[TASK] Ag1 Cs1 Mg1 Te2 (space group I-4m2): calculated smallest direct gap = 3.271 eV
[PBEsol] Al1 Ni1 Rh2 (space group P4/mmm): volume = 12.6 Å³ per atom